First-principles data

Compound; Case; Theory; Remark; Average bond distance in metal layer 1 counting inward from the surface (mean of top and bottom) [Å]; Average bond distance in metal layer 2 counting inward from the surface (mean of top and bottom) [Å]; Average bond distance in metal layer 3 counting inward from the surface (mean of top and bottom) [Å]
a free-standing (211) film of 5 cation layers cut from antipolar orthorhombic (Pbca) ZrO2; indexed on a 10.1 × 5.3 × 5.1 Å cell, with 8 H2O taken up on each face per 91 Å² cell; r2SCAN+rVV10; not checked against measurements; 2.150; 2.151; 2.151
slab model of the antipolar orthorhombic Pbca HfO₂ (100) surface (free-standing, 6 cation layers); indexed on a 10.0 × 5.2 × 5.0 Å cell, with 1 × (O replaced by 2 Cl) on each face per 26 Å² cell; r2SCAN+rVV10; not checked against measurements; 2.202; 2.133; 2.132
unsupported (111) nanosheet comprising 5 cationic layers of m-Hf₀.₅Zr₀.₅O₂ (P21/c); Hf and Zr in alternate planes, in-plane lattice relaxed, with areas as cut, bare; r2SCAN+rVV10; not checked against measurements; 2.100; 2.120; 2.121